DFT results

Compound	Symmetry	Case	Method	Result
GeSi7O16	P3121	electrons	r²SCAN+SOC	S at carrier concentration 1e+18 cm⁻³ and T = 300 K -417 μV K⁻¹; S at carrier concentration 1e+19 cm⁻³ and T = 300 K -224 μV K⁻¹; S at carrier concentration 1e+20 cm⁻³ and T = 300 K -75 μV K⁻¹
monoclinic Bi$_{3}$AsS$_{6}$	No. 11	mobile holes (h⁺)	HSE06+SOC	S at carrier concentration 1e+18 cm⁻³ and T = 300 K 626 μV K⁻¹; S at carrier concentration 1e+19 cm⁻³ and T = 300 K 428 μV K⁻¹; S at carrier concentration 1e+20 cm⁻³ and T = 300 K 231 μV K⁻¹; S at carrier concentration 1e+21 cm⁻³ and T = 300 K 46 μV K⁻¹